Computed values

When Br<sub>5</sub>FHg<sub>3</sub> (P-1) is calculated with r2SCAN+rVV10, the nearest neighbours (Hg–F) is 2.07 Å and the nearest neighbours (Hg–Br) is 2.44 Å.

We ran r2SCAN meta-GGA on F<sub>8</sub>Li<sub>2</sub>TaYb (I-4) and found that its nearest neighbours (Li–F) is 1.89 Å, its nearest neighbours (Ta–F) is 2.11 Å and its nearest neighbours (Yb–F) is 2.32 Å.

When In<sub>3</sub>La<sub>8</sub>Ni (P6<sub>3</sub>mc) is calculated with r2SCAN meta-GGA, the nearest neighbours (La–Ni) is 2.83 Å, the nearest neighbours (La–In) is 3.27 Å and the nearest neighbours (La–La) is 3.28 Å.

When Cu13MoSi3S16 (P-43n) is calculated with r2SCAN meta-GGA, the nearest neighbours (Si–S) is 2.15 Å, the nearest neighbours (Mo–S) is 2.26 Å and the nearest neighbours (Cu–S) is 2.27 Å.

When Cr<sub>2</sub>HgO<sub>14</sub>P<sub>4</sub> (P-1) is calculated with r2SCAN+U, the nearest neighbours (P–O) is 1.49 Å, the nearest neighbours (Cr–O) is 1.92 Å and the nearest neighbours (Hg–O) is 2.14 Å.

We ran r2SCAN meta-GGA on Ca2RuRh3Si4 (P-4m2) and found that its nearest neighbours (Rh–Si) is 2.36 Å, its nearest neighbours (Ru–Si) is 2.36 Å and its nearest neighbours (Ca–Si) is 3.17 Å.

When AgCaSr (C2/m) is calculated with r2SCAN meta-GGA, the nearest neighbours (Ca–Ag) is 3.17 Å and the nearest neighbours (Sr–Ag) is 3.40 Å.

When La2FeSn4 (Amm2) is calculated with r2SCAN meta-GGA, the nearest neighbours (Fe–Sn) is 2.56 Å, the nearest neighbours (Sn–Sn) is 2.97 Å and the nearest neighbours (La–Sn) is 3.35 Å.

We ran r2SCAN+rVV10 on Bi<sub>2</sub>CsEu<sub>2</sub>K (P4mm) and found that its nearest neighbours (Eu–Bi) is 3.31 Å, its nearest neighbours (K–Bi) is 3.70 Å and its nearest neighbours (Cs–Bi) is 3.76 Å.

We ran r2SCAN+U on Cu<sub>2</sub>F<sub>8</sub>Pd (P2<sub>1</sub>/c) and found that its nearest neighbours (Cu–F) is 1.88 Å and its nearest neighbours (Pd–F) is 1.91 Å.

When PoSe<sub>3</sub>Sn<sub>4</sub> (Pm) is calculated with r2SCAN+rVV10, the nearest neighbours (Sn–Se) is 2.74 Å and the nearest neighbours (Sn–Po) is 3.00 Å.

We ran r2SCAN meta-GGA on IrMg<sub>4</sub>Pt<sub>2</sub> (R-3m) and found that its nearest neighbours (Mg–Pt) is 2.65 Å and its nearest neighbours (Mg–Ir) is 2.68 Å.

When CuScSe<sub>3</sub>Sn (Cmcm) is calculated with r2SCAN meta-GGA, the nearest neighbours (Cu–Se) is 2.41 Å, the nearest neighbours (Sc–Se) is 2.74 Å and the nearest neighbours (Sn–Se) is 3.07 Å.

When C<sub>14</sub>H<sub>20</sub>ClN (P2<sub>1</sub>) is calculated with r2SCAN+rVV10, the nearest neighbours (H–N) is 1.05 Å, the nearest neighbours (C–H) is 1.08 Å, the nearest neighbours (C–C) is 1.39 Å and the nearest neighbours (H–Cl) is 2.07 Å.

When gadolinium iron borate (GdFe<sub>3</sub>(BO<sub>3</sub>)<sub>4</sub>) (P3<sub>1</sub>21) is calculated with r2SCAN+U, the nearest neighbours (B–O) is 1.36 Å, the nearest neighbours (Fe–O) is 1.97 Å and the nearest neighbours (Gd–O) is 2.35 Å.

We ran r2SCAN meta-GGA on Ag<sub>4</sub>Au<sub>2</sub>Mg (P1) and found that its nearest neighbours (Mg–Au) is 2.80 Å, its nearest neighbours (Ag–Ag) is 2.84 Å, its nearest neighbours (Ag–Au) is 2.86 Å and its nearest neighbours (Mg–Ag) is 2.88 Å.

We ran r2SCAN meta-GGA on CoGe<sub>2</sub>Ho<sub>2</sub> (C2/m) and found that its nearest neighbours (Co–Ge) is 2.37 Å and its nearest neighbours (Ho–Ge) is 2.88 Å.

When NO<sub>3</sub>Ra<sub>2</sub>U (Immm) is calculated with r2SCAN meta-GGA, the nearest neighbours (U–N) is 2.17 Å, the nearest neighbours (U–O) is 2.19 Å and the nearest neighbours (Ra–O) is 2.76 Å.

When Te<sub>7</sub>Y<sub>5</sub> (C2/m) is calculated with r2SCAN+rVV10, the nearest neighbours (Y–Te) is 2.99 Å.

When Ti3AsSe3 (P63/m) is calculated with r2SCAN meta-GGA, the nearest neighbours (Ti–Se) is 2.57 Å and the nearest neighbours (Ti–As) is 2.59 Å.

We ran r2SCAN meta-GGA on SrAg2ZnSn (Imm2) and found that its nearest neighbours (Ag–Zn) is 2.56 Å, its nearest neighbours (Zn–Sn) is 2.70 Å and its nearest neighbours (Sr–Ag) is 3.45 Å.

We ran r2SCAN meta-GGA on NbPd<sub>2</sub>Pt<sub>4</sub> (C2/m) and found that its nearest neighbours (Pd–Pd) is 2.73 Å, its nearest neighbours (Pd–Pt) is 2.76 Å and its nearest neighbours (Nb–Pt) is 2.77 Å.

When Ni<sub>4</sub>Sn<sub>2</sub>YZn (R-3m) is calculated with r2SCAN meta-GGA, the nearest neighbours (Ni–Zn) is 2.38 Å, the nearest neighbours (Ni–Sn) is 2.48 Å and the nearest neighbours (Y–Ni) is 2.99 Å.

When As<sub>2</sub>CaCePt<sub>2</sub> (P-3m1) is calculated with r2SCAN meta-GGA, the nearest neighbours (Pt–As) is 2.47 Å, the nearest neighbours (Ce–Pt) is 3.18 Å and the nearest neighbours (Ca–As) is 3.20 Å.

We ran r2SCAN+rVV10 on SrNpBr6 (C2/m) and found that its nearest neighbours (Np–Br) is 2.75 Å and its nearest neighbours (Sr–Br) is 3.02 Å.

We ran r2SCAN meta-GGA on In<sub>19</sub>Mg (P4/mmm) and found that its nearest neighbours (In–In) is 3.25 Å and its nearest neighbours (Mg–In) is 3.25 Å.

We ran r2SCAN+rVV10 on Ba4O3 (R-3m) and found that its nearest neighbours (Ba–O) is 2.62 Å.

When Ca8Pt2Ag (Cm) is calculated with r2SCAN meta-GGA, the nearest neighbours (Ca–Pt) is 2.93 Å and the nearest neighbours (Ca–Ag) is 3.19 Å.

When CuF<sub>4</sub>Na (Cmc2<sub>1</sub>) is calculated with r2SCAN meta-GGA, the nearest neighbours (Cu–F) is 1.84 Å and the nearest neighbours (Na–F) is 2.28 Å.

We ran r2SCAN meta-GGA on CuFeRh<sub>4</sub>Se<sub>8</sub> (F-43m) and found that its nearest neighbours (Fe–Se) is 2.40 Å, its nearest neighbours (Cu–Se) is 2.43 Å and its nearest neighbours (Rh–Se) is 2.47 Å.

We ran r2SCAN+U on Co<sub>2</sub>Cs<sub>3</sub>F<sub>9</sub>Pb (P-3m1) and found that its nearest neighbours (Co–F) is 2.05 Å, its nearest neighbours (Pb–F) is 2.44 Å and its nearest neighbours (Cs–F) is 3.07 Å.

When Pt<sub>8</sub>Zn (I4/mmm) is calculated with r2SCAN meta-GGA, the nearest neighbours (Pt–Pt) is 2.72 Å and the nearest neighbours (Pt–Zn) is 2.74 Å.